Calculated properties

| compound | space group | case | functional | remark | result |
|---|---|---|---|---|---|
| V5Al3 | I-4m2, no. 119 | - | HSEsol | - | density of states within about 0.2 eV of the Fermi energy 0.414 states/eV per atom |
| Hf6Si2P | P-62m | (10-10) surface, 6.2 Å film | SOGGA | - | density of states within about 0.2 eV of the Fermi energy 1.183 states/eV per atom |
| V2Mo2C3 | C2/m, no. 12 | - | r²SCAN | - | density of states within about 0.2 eV of the Fermi energy 0.496 states/eV per atom |
| YMn2GeSi | I4mm, no. 107 | - | HSE06 | - | density of states within about 0.2 eV of the Fermi energy 0.307 states/eV per atom; spin polarization near the Fermi level -7.43 %; max. atomic spin moment ms 3.538 μ_B |
| Y6C2N | C2/m, no. 12 | (0 1 0) surface, 5.3-Å-thick slab | LDA | - | density of states within about 0.2 eV of the Fermi energy 1.339 states/eV per atom |
| ZrTiCoPd | - | (110)-oriented film, slab thickness of about 8 Å, indexed in the ordered cell, Co atoms nearest the surface replaced with Ir | HSE06 | - | density of states within about 0.2 eV of the Fermi energy 0.568 states/eV per atom |
| Sc2HfGa | - | (110)-oriented film, slab thickness of about 9 Å, indexed in the ordered cell, Ga atoms nearest the surface replaced with Pb | HSE06 | - | density of states within about 0.2 eV of the Fermi energy 0.646 states/eV per atom |
| neptunium monotelluride | Fm-3m, no. 225 | - | r²SCAN | doubtful: the run may have ended in a false, metastable or unconverged electronic or spin state | density of states within about 0.2 eV of the Fermi energy 2.319 states/eV per atom; ⟨vF⟩ 1.307 10⁵ m/s; spin polarization near the Fermi level 82.12 %; max. atomic spin moment ms 4.132 μ_B |
| V2AlN | P63/mmc, no. 194 | (11-20) surface, 4.3-Å-thick slab | r²SCAN | - | density of states within about 0.2 eV of the Fermi energy 0.524 states/eV per atom |
| CrIr2Rh | I-4m2, no. 119 | (1 0 0) surface, 5.6-Å-thick slab | r2SCAN+rVV10 | - | density of states within about 0.2 eV of the Fermi energy 1.051 states/eV per atom; spin polarization near the Fermi level 30.29 %; max. atomic spin moment ms 3.473 μ_B |
| UMoC2 | Pnma | (001) surface, 16.5 Å film | LDA+SOC | - | density of states within about 0.2 eV of the Fermi energy 1.235 states/eV per atom |
| FeB-type zirconium monogermanide | - | - | optB86b-vdW | - | density of states within about 0.2 eV of the Fermi energy 0.252 states/eV per atom |
| Y2HfN3 | I4/mmm | - | r2SCAN+SOC | - | density of states within about 0.2 eV of the Fermi energy 0.178 states/eV per atom |
| ScV2 | I4/mmm | (100) surface, 7.9 Å film | rev-vdW-DF2 | - | density of states within about 0.2 eV of the Fermi energy 1.409 states/eV per atom |
| Pt2CuZn | R-3m | (11-20) surface, 4.1 Å film | r2SCAN+SOC | - | density of states within about 0.2 eV of the Fermi energy 0.729 states/eV per atom |
| Ba2TmCu3O6 | P4/mmm, no. 123 | (1 0 1) surface, 3.6-Å-thick slab | PBEsol | - | density of states within about 0.2 eV of the Fermi energy 1.039 states/eV per atom; spin polarization near the Fermi level -78.45 %; max. atomic spin moment ms 1.738 μ_B |
| TiTaWRu | P4mm, no. 99 | - | LDA | - | density of states within about 0.2 eV of the Fermi energy 0.633 states/eV per atom; ⟨vF⟩ 4.444 10⁵ m/s |
| YbHgSn | P63mc, no. 186 | (11-20) surface, 9.6-Å-thick slab | PBEsol | doubtful: the cells may differ in a second way, such as a distortion that only some of them made, so their differences needn't come from the stated change | density of states within about 0.2 eV of the Fermi energy 2.311 states/eV per atom |
| HfCrSi | Pnma | (010) surface, 3.4 Å film | r²SCAN | - | density of states within about 0.2 eV of the Fermi energy 0.476 states/eV per atom |
| Sr2CaAg6 | - | (10-10)-oriented film, ~7 Å thick ({11-20} of the parent hexagonal lattice), outermost Ag replaced by Cd | HSEsol | doubtful | density of states within about 0.2 eV of the Fermi energy 0.425 states/eV per atom |
| ordered Hf0.2Ti0.8C | I4/mmm, no. 139 | (1 1 0) surface, 4.4-Å-thick slab | HSE06 | doubtful | density of states within about 0.2 eV of the Fermi energy 0.108 states/eV per atom |
| VMo3 | Immm | - | N12 | - | density of states within about 0.2 eV of the Fermi energy 0.540 states/eV per atom; ⟨vF⟩ 6.560 10⁵ m/s |
| CoGa2 | Cmcm, no. 63 | (0 1 0) surface, 12.6-Å-thick slab | MS-PBEl | - | density of states within about 0.2 eV of the Fermi energy 0.379 states/eV per atom |
| Ru4PdSi5 | P4/mmm, no. 123 | - | HISS | - | density of states within about 0.2 eV of the Fermi energy 0.132 states/eV per atom |